According to ωB97M-V/C-PCM//B3LYP-D4, OH⁻-mediated Sc–O bond scission in the Sc2O3 model cluster Sc(OH)F(H2O)-OSc(OH)2(H2O) in water (explicit solvation by 3 extra waters, 1 molar etchant, hydrolytic mechanism) (remark: this method missed its lab check; includes the metal's uptake of water; the metal may hold too few waters; forms with a further bridge, which can be much lower, were left out) has a relative Gibbs free energy of the Sc–O cleavage TS at 25 °C (separated reactants = 0) of -98.2 kJ mol⁻¹ and a Gibbs free energy change from the separated reactants to the product complex at 25 °C of -111.2 kJ mol⁻¹. According to ωB97M-V/SMD//B3LYP-D4, neutral Ta–O bond hydrolysis in TaO(OH)2–OTaO(OH)2 (Ta2O5 cluster model) in water (in water alone, 1 additional explicit solvent water, hydrolytic cleavage) (remark: this method missed its lab check; in ωB97M-V/SMD it lies below a neighboring minimum, so is no barrier from that side; includes the metal's uptake of water; the metal may hold too few waters; forms with a further bridge, which can be much lower, were left out) has a relative Gibbs free energy of the Ta–O cleavage TS at 25 °C (separated reactants = 0) of 10.8 kJ mol⁻¹. According to ωB97M-V/SMD//B3LYP-D4, the aqueous oxidation of the Si-H bond of SiH-H on an edge of a ten-atom cage cut from silicon and capped with H, as on a (100) face (a cluster model of silicon) by H2SO5 (3 extra waters included explicitly, relative to the preassociated etchant at 1 M, single-step oxidation path) (remark: this method missed its lab check; probably too high, as this functional overestimates saddles with a long O-O bond) has a transition-state Gibbs free energy relative to separated reactants, Si-O and H-O formation, Si-H and O-O cleavage and H transfer at 25 °C of 139.8 kJ mol⁻¹. At the r2SCAN-D4/SMD//B3LYP-D4 level, the aqueous oxidation of the Ge-Ge bond of GeH2(GeH3)-GeH3 (a cluster model of germanium) by H2O2 (no further explicit waters, etchant at 1 mol/L, one-step oxidation) (remark: this method missed its lab check; a closed shell was kept, though an open one is lower) shows a GTS − G_reactants (separated reactants) for making 2 Ge-O bonds, breaking Ge-Ge and O-O and transferring H, at 25 °C of 114.3 kJ mol⁻¹. At the PBE0-D3(BJ)/SMD//B3LYP-D4 level, the aqueous oxidation of the Ge-Si bond of GeH2(SiH3)-SiH3 (a cluster model of SiGe) by H2O2 with HCl (3 further explicit waters, etchant at 1 mol/L, its parts already together, one-step oxidation) (remark: this method missed its lab check) shows a Gibbs energy of the transition state relative to the separated reactants (Ge-O forms, Si-O forms, Ge-Si breaks, O-O breaks and 2 H transfers, 25 °C) of 123.4 kJ mol⁻¹. At the r2SCAN-D4/SMD//B3LYP-D4 level, acid hydrolysis of the W–O bond in the WO3 cluster model WO2(OH)-OWO2OH by aqueous H3O⁺ (no further explicit solvent waters, etchant at 1 M, hydrolysis pathway) (remark: this method missed its lab check; in ωB97M-V/SMD it lies below a neighboring minimum, so is no barrier from that side; includes the metal's uptake of water; the metal may hold too few waters; with so few waters the separated reactants lie too high, so the etchant seems too reactive; forms with a further bridge, which can be much lower, were left out) shows a relative Gibbs free energy of the W–O cleavage TS at 25 °C (separated reactants = 0) of 14.3 kJ mol⁻¹. At the ωB97M-V/SMD//B3LYP-D4 level, aqueous Ge–H oxidation of GeH3-H with H2SO5 as the oxidant (3 extra waters included explicitly, relative to the preassociated etchant at 1 M, single-step oxidation path) (remark: this method missed its lab check; probably too high, as this functional overestimates saddles with a long O-O bond) shows a transition-state Gibbs free energy relative to separated reactants, Ge-O and H-O formation, Ge-H and O-O cleavage and H transfer at 25 °C of 132.0 kJ mol⁻¹.